GGA-PBE predicts that La₂LuAlO₆ (R3̄) (remark: doubtful) has an electron effective mass of 4.06 m_e.
r²SCAN predicts that Sc2YGaSiO8 (Cm) has an electron effective mass of 0.71 m_e.
LAK predicts that La₄Y₂O₉ (C2/m) ((001) biaxial strain, ε = +1%) has an electron effective mass of 1.24 m_e.
GGA-PBE predicts that silver nitrate (AgNO₃) (R3̄c) (remark: doubtful) has an electron effective mass of 3.22 m_e.
GGA-PBEsol predicts that ordered Cd₀.₇₅Zn₀.₂₅Se (Pm) (+2.4% [100] uniaxial strain, lateral dimensions fixed) has an electron effective mass of 0.06 m_e.
PBE+D3(BJ) gives gamma-indium monoselenide ((0001) biaxial strain, ε = -0.5%) an electron effective mass of 0.07 m_e. As measured, unstrained InSe (γ, R3m) has an electron mass of 0.141 m_e (in the basal plane, cyclotron resonance).
GGA-PBEsol gives CuAlAs₂P₂ (C2) an electron effective mass of 0.26 m_e.
r²SCAN predicts that Ge₃HfO₈ (P2/m) has an electron effective mass of 0.31 m_e.
GGA-PBE predicts that Sc₄Ga₃BN₈ (Pm) has an electron effective mass of 0.34 m_e.
GGA-PBE gives BaPbSn2O6 (Amm2) an electron effective mass of 0.24 m_e.
WC gives cubic perovskite lead metastannate (Pm3̄m) an electron effective mass of 0.21 m_e.
SCAN gives wurtzite magnesium oxide (P6₃mc) (pressurized to 4.5 GPa) an electron effective mass of 0.38 m_e.
GGA-PBE gives PbCdS₂ (P3m1) (pressurized to 3 GPa) an electron effective mass of 0.40 m_e.
vdW-DF-C09 gives Cu₂AlGaO₄ (P312) an electron effective mass of 0.53 m_e.
GGA-PBE gives Pb₃HfZr₂O₉ (Cmmm) (remark: doubtful) an electron effective mass of 0.29 m_e.
GGA-PBE predicts that MgZn₂O₃ (Imm2) (uniaxially strained by -2% along [010]) has an electron effective mass of 0.23 m_e.
GGA-PBEsol gives LaSn₂TaO₆ (C2/m) an electron effective mass of 0.41 m_e.
vdW-DF predicts that Li₂TaNbO₆ (R3) (remark: doubtful) has an electron effective mass of 1.27 m_e.
GGA-PBE gives Sr₂TiSnO₆ (I4/m) an electron effective mass of 0.58 m_e.
WC gives Sr₂ScNbO₆ (I4/m) (+3% [100] uniaxial strain, lateral dimensions fixed) (remark: doubtful: the result may have an error that comes from the set-up or the analysis) an electron effective mass of 0.74 m_e.
rSCAN gives Sr₂GaSbO₆ (Fm3̄m) an electron effective mass of 0.22 m_e.
GGA-PBE gives LaYAl₂O₆ (I4̄2m) an electron effective mass of 0.65 m_e.
WC gives Ca₂AuN (Fm3̄m) (pressurized to 7.5 GPa) (remark: doubtful: the gap is so narrow that the bands may be inverted) an electron effective mass of 0.13 m_e.
GGA-PBE predicts that lithium tetrafluoroborate (LiBF₄) (Cmcm) has an electron effective mass of 0.72 m_e.